First-principles data

[r2SCAN with HSE06 band edges] MgCdSi2P4 (I-4), Al on Mg's site: (0/+1) charge transition level above the VBM = 2.07 eV, donor ionization energy (0/+1) = 0.04 eV
[hybrid DFT (HSE06)] BN (F-43m), O on N's site next to Si on B's site: (0/+2) charge transition level above the VBM = 3.94 eV, (0/+2) charge transition level below the CBM = 1.86 eV
[r2SCAN with HSE06 band edges] CaH2P2O7 (C2/c), substitutional N on the O site (NO), site 4e at 0 0.53 0.25: (+2/+3) charge transition level above the VBM = 0.81 eV, (+2/+3) charge transition level below the CBM = 6.89 eV, acceptor ionization energy (-1/0) = 2.72 eV, (-1/0) charge transition level below the CBM = 4.98 eV
[hybrid DFT (HSE06)] Ba3Zr2O7 (I4/mmm), Cl on O's site, site 4e at 0 0 0.31: (0/+1) charge transition level above the VBM = 4.68 eV, donor ionization energy (0/+1) = 0.00 eV
[r2SCAN with HSE06 band edges] Ca2Al2Sn2O9 (Pbcn), Sn vacancy (remark: further charges may be stable): (+1/+2) charge transition level above the VBM = 1.35 eV, (+1/+2) charge transition level below the CBM = 3.49 eV, (0/+1) charge transition level above the VBM = 1.98 eV, donor ionization energy (0/+1) = 2.86 eV, (-4/-3) charge transition level above the VBM = 3.75 eV, (-4/-3) charge transition level below the CBM = 1.08 eV
[hybrid DFT (HSE06)] SnMgCu2Te4 (I-4), substitutional Zn on the Cu site (ZnCu), site 2a at 0 0 0: (0/+1) charge transition level above the VBM = 0.69 eV, donor ionization energy (0/+1) = 0.02 eV
[hybrid DFT (HSE06)] NbCu2KSe4 (Ama2), substitutional Mg on the Cu site (MgCu), site 4a at 0 0 0.26: (0/+1) charge transition level above the VBM = 1.50 eV, donor ionization energy (0/+1) = 0.72 eV
[r2SCAN with HSE06 band edges] SnCaF6 (R-3), F monovacancy (VF): (0/+1) charge transition level above the VBM = 5.43 eV, donor ionization energy (0/+1) = 2.72 eV, acceptor ionization energy (-1/0) = 6.09 eV, (-1/0) charge transition level below the CBM = 2.06 eV